1. C14H16ClNO2 (P21): r2SCAN+rVV10 energy separation between the two highest valence bands 0.00 eV
2. BaLa2TiN4 (Cmcm): DFT-r2SCAN energy separation between the two highest valence bands 0.00 eV
3. BaSeF6 (R-3m, no. 166): DFT-r2SCAN energy separation between the two highest valence bands 2.32 eV
4. M'-terbium tantalate: DFT-r2SCAN energy separation between the two highest valence bands 0.11 eV
5. rubidium potassium sodium chloride (RbKNaCl3) (P21/m, no. 11): r2SCAN+rVV10 energy separation between the two highest valence bands 0.00 eV
6. barium calcium silicide (BaCaSi) (P4/nmm, no. 129): DFT-r2SCAN energy separation between the two highest valence bands 0.00 eV
7. barium yttrium indium oxide (BaYInO4) (P21/c, no. 14): DFT-r2SCAN energy separation between the two highest valence bands 0.10 eV
8. CsNa2NbO4 (I-42m): DFT-r2SCAN energy separation between the two highest valence bands 0.00 eV
9. lithium formate monohydrate (CH3LiO3): r2SCAN+rVV10 energy separation between the two highest valence bands 0.00 eV
10. Ag3(AsF6)Br2 (C2/m): DFT-r2SCAN energy separation between the two highest valence bands 0.24 eV
11. zircon-type ErAsO4: DFT-r2SCAN energy separation between the two highest valence bands 0.03 eV
12. Sr5GeSb2 (Pnma, no. 62): r2SCAN+rVV10 energy separation between the two highest valence bands 0.00 eV
13. C14H18Br4GeN2 (C2/m, no. 12): r2SCAN+rVV10 energy separation between the two highest valence bands 0.31 eV
14. CsVH2Cl8 (C2/m): r2SCAN+rVV10 energy separation between the two highest valence bands 0.06 eV
15. calcium tellurate (CaTeO4) (P2/c, no. 13): DFT-r2SCAN energy separation between the two highest valence bands 0.02 eV
16. PaHSe2 (R3m, no. 160): r2SCAN+rVV10 energy separation between the two highest valence bands 0.46 eV